Simulation summary

When GaFe3O6 in R3 (on the lattice of InFe3O6) is calculated with PBE+U, the orientationally averaged effective hole mass (harmonic average) is 1.798 m0 and the maximum local spin moment is 4.216 μB.